Simulation summary

| formula | space group | case | theory | remark | formation energy from the elements [eV per atom] |
|---|---|---|---|---|---|
| Cu3Au-type NbIr<sub>3</sub> | - | - | PW91 | doubtful: it includes the strain energy of another functional's geometry | -0.63 |
| cubic Zn<sub>4</sub>TeSe<sub>3</sub> | P-43m, #215 | - | PET-MAD-S 1.6 (machine-learned potential) | - | -0.79 |
| rhombohedral cadmium mercury telluride Cd<sub>3</sub>Hg<sub>2</sub>Te<sub>5</sub> | R3m, #160 | - | PBE+D4 | - | -0.24 |
| tetragonal bismuth zinc cadmium sulfide Bi<sub>4</sub>ZnCdS<sub>8</sub> | I-4, #82 | - | PBE+D3(BJ) | doubtful: it includes the strain energy of another functional's geometry | -0.49 |
| monoclinic GeSn<sub>2</sub>N<sub>4</sub> | P2<sub>1</sub>/m, #11 | - | PET-OMat-S (machine-learned potential) | - | 0.17 |
| Ga2PAs | Pmc21 | - | PBE | - | -0.37 |
| rhombohedral magnesium tin arsenide Mg<sub>2</sub>Sn<sub>2</sub>As<sub>3</sub> | R3m, #160 | - | PBE | - | -0.21 |
| HfZrSn<sub>2</sub>N<sub>4</sub>Cl<sub>4</sub> | - | 2D form | PET-OMat-S (machine-learned potential) | - | -1.09 |
| cubic Te<sub>3</sub>Se | Im-3m, #229 | - | PBEsol | - | 0.05 |
| orthorhombic Pb<sub>4</sub>HfNbTi<sub>2</sub>O<sub>12</sub> | Amm2, #38 | - | PBEsol | - | -2.34 |
| cubic intermetallic Sr<sub>3</sub>CaPb<sub>12</sub> | Im-3m, #229 | - | PBE | - | -0.36 |
| rhombohedral Ga<sub>2</sub>TeSe | R3m, #160 | - | PBEsol+D3(BJ) | doubtful: it includes the strain energy of another functional's geometry | -0.35 |